Crystal & Case & Functional & Result \\
\hline
gaseous RuMe(CO)2 & name: dicarbonyl(methyl)ruthenium & ωB97X-D3(BJ) & Hirshfeld charge of the ruthenium atom 0.41 e; net Hirshfeld charge on the Me ligand -0.24 e; least positive Hirshfeld partial charge among the CO ligands -0.10 e; most positive Hirshfeld charge on a single CO ligand -0.07 e; Hirshfeld spin population on the Ru atom 0.98; Hirshfeld spin population ρ$_s$(CH₃) 0.01 \\
gaseous RuOCl3⁻ & singlet, anion of: trichlorooxoruthenium & ωB97X-D3(BJ) & Hirshfeld charge of the ruthenium atom 0.45 e; Hirshfeld charge of the oxygen atom -0.34 e; Hirshfeld (stockholder) charge of each Cl atom -0.37 e \\
gaseous Ru(acac)2(CO)⁻ & doublet, anion of: bis(acetylacetonato)(carbonyl)ruthenium & ωB97X-D3(BJ) & Hirshfeld charge of the ruthenium atom 0.30 e; least positive Hirshfeld charge on one acetylacetonato ligand -0.52 e; most positive Hirshfeld charge on one acetylacetonato ligand -0.47 e; carbonyl ligand Hirshfeld charge q(CO) -0.32 e; Hirshfeld spin population on the Ru atom 0.89; lowest Hirshfeld spin population on one acetylacetonato ligand 0.03 \\
gaseous Ru(C2H4)(CO)2⁻ & doublet, anion of: dicarbonyl(ethylene)ruthenium & ωB97X-D3(BJ) & Hirshfeld charge of the ruthenium atom 0.18 e; Hirshfeld partial charge on the coordinated ethylene -0.53 e; charge per CO ligand (Hirshfeld) -0.32 e; Hirshfeld spin population on the Ru atom 1.00; Hirshfeld spin population on the ethylene ligand 0.02; spin population of each coordinated CO from Hirshfeld analysis -0.01 \\
gaseous Ru(allyl)2(CO)⁻ & doublet, anion of: bis(allyl)(carbonyl)ruthenium & ωB97X-D3(BJ) & Hirshfeld charge of the ruthenium atom 0.28 e; Hirshfeld charge on each allyl ligand -0.48 e; carbonyl ligand Hirshfeld charge q(CO) -0.32 e; Hirshfeld spin population on the Ru atom 0.70; Hirshfeld spin population on each allyl ligand 0.10; Hirshfeld spin population on the carbonyl ligand 0.09 \\